We ran PBEsol+SOC on the (11-20) facet of BaMoF6 (space group R-3m) (3.7 Å slab) (remark: doubtful: differences from other cells or methods may come from unequal k-meshes, smearings or other settings) and found that its maximum absolute m_orb over all atomic sites is 0.280 Bohr magnetons.

When Li6FeCl8 (space group Fm-3m) is calculated with PBEsol+U+SOC (remark: doubtful: the run may have ended in a false, metastable or unconverged electronic or spin state), the maximum absolute m_orb over all atomic sites is 0.560 Bohr magnetons.

When neutral v_B in AlBN2 (space group P-4m2) (calculated in a cell of 32 atoms) is calculated with PBEsol+SOC (remark: doubtful), the maximum absolute m_orb over all atomic sites is 0.000 Bohr magnetons.

We ran HSE06+SOC on a neutral Zr-on-Na antisite in NaAu3ZrTe4 (space group P-43m) (36-atom cell) and found that its maximum absolute m_orb over all atomic sites is 0.100 Bohr magnetons.